DFT results

Within SOGGA11, RhLi2O2F in P-3m1, trigonal is found to have a bulk modulus of 116 GPa.
MgCd2Hg2S5 in R3m was studied in DFT-PBEsol, where its bulk modulus equals 60 GPa.
Within PET-OMat-S (machine-learned potential), Al2Mg6La in P4/mmm, tetragonal is found to have a bulk modulus of 43 GPa.
Within MACE-MPA-0 (machine-learned potential), Cu2MgSiSe4 in I-42m, tetragonal is found to have a bulk modulus of 60 GPa.
Within PBE0, CdBa2Te2F2 in P-4m2, tetragonal is found to have a bulk modulus of 41 GPa.
Hf3TaAs in Pm-3m was studied in hybrid DFT (HSE06), where its bulk modulus equals 128 GPa.
Within PET-OMAD-S (machine-learned potential), ScPd2Zn2 in P-3m1 (remark: doubtful: the cell is unstable against strain in DFT) is found to have a bulk modulus of 108 GPa.
Within hybrid DFT (HSE06), Au2SnCuIn2 in P-4m2 is found to have a bulk modulus of 74 GPa.
Within PET-OMAD-S (machine-learned potential), In3NP2 in Imm2, orthorhombic is found to have a bulk modulus of 80 GPa.
Within DFT-PBEsol, Pb2Sr2Ge2Sb3As in Cm, monoclinic is found to have a bulk modulus of 41 GPa.
SnPdScMg in F-43m, cubic was studied in DFT-PBEsol, where its bulk modulus equals 89 GPa.
distrontium germanide (Sr2Ge) in Fm-3m, cubic was studied in DFT (r2SCAN), where its bulk modulus equals 30 GPa.
Within DFT-PBEsol, In3PO7 in R3m, rhombohedral is found to have a bulk modulus of 113 GPa.
Within PET-OMAD-S (machine-learned potential), InNa2AsI6 in R3, rhombohedral is found to have a bulk modulus of 15 GPa.
Within optPBE-vdW, Cu2B2SSe3 in C2 is found to have a bulk modulus of 89 GPa.
Within hybrid DFT (HSE06), Ti3Co2Cu3 in P-62m is found to have a bulk modulus of 157 GPa.
Within DFT (r2SCAN), In2Sc3N5 in I4/mmm, tetragonal is found to have a bulk modulus of 200 GPa.
Ca3Zn3BiAs2H3 in R3 was studied in PET-OMat-S (machine-learned potential), where its bulk modulus equals 46 GPa.
Within PET-OMat-S (machine-learned potential), CuRuNb2 in P4/mmm, tetragonal is found to have a bulk modulus of 193 GPa.
PtRh2V3 in P4/mmm, tetragonal was studied in hybrid DFT (HSE06), where its bulk modulus equals 269 GPa.
Sn4TeSeS6 in R3m, rhombohedral was studied in PBEsol+D3(BJ), where its bulk modulus equals 44 GPa.
Al3In2P5 in I-4m2, tetragonal was studied in PBE0, where its bulk modulus equals 83 GPa.
Zr2HfCN2 in I4mm, tetragonal was studied in DFT-PBEsol, where its bulk modulus equals 262 GPa.
Within DFT-PBEsol, ZnCdMg2Se4 in P-4m2, tetragonal is found to have a bulk modulus of 52 GPa.
Within DFT-PBEsol, ZnLi2SiSe2S2 in C2, monoclinic is found to have a bulk modulus of 43 GPa.
GaAlMn2LaC in P4mm, tetragonal was studied in DFT-PBEsol, where its bulk modulus equals 143 GPa.
InAuCu2 in P4/mmm, tetragonal was studied in DFT-PBEsol, where its bulk modulus equals 138 GPa.
ReNi8 in I4/mmm was studied in MACE-MPA-0 (machine-learned potential), where its bulk modulus equals 230 GPa.
Within rVV10, ThLi2Br6 in P-31m, trigonal is found to have a bulk modulus of 17 GPa.
Within DFT-PBEsol, NiScSrAs2 in I-4m2, tetragonal is found to have a bulk modulus of 62 GPa.
MgLiCsS2 in I-4m2, tetragonal was studied in MACE-MPA-0+D3(BJ) (machine-learned potential), where its bulk modulus equals 25 GPa.
Within DFT-PBEsol, Sr2ScO3Cl in P4/nmm is found to have a bulk modulus of 80 GPa.